r2SCAN + SOC predicts that BiBr3 (C2/m) has a valence spin splitting of 0.00 meV, a valence spin splitting coefficient α of 0.00 eV Å, a conduction spin splitting of 0.00 meV and a conduction spin splitting coefficient α of 0.00 eV Å.
r2SCAN + SOC gives C18H13NO2 (P-1) a valence spin splitting of 0.00 meV, a valence spin splitting coefficient α of 0.00 eV Å, a conduction spin splitting of 0.00 meV and a conduction spin splitting coefficient α of 0.00 eV Å.
r2SCAN + SOC gives Rb₂SrI₃Br (Immm, no. 71) a valence spin splitting of 0.00 meV, a valence spin splitting coefficient α of 0.00 eV Å, a conduction spin splitting of 0.00 meV and a conduction spin splitting coefficient α of 0.00 eV Å.
r2SCAN + SOC gives rhombohedral BiAlO₃ a valence spin splitting of 26 meV, a conduction spin splitting of 37 meV and a conduction spin splitting coefficient α of 0.51 eV Å.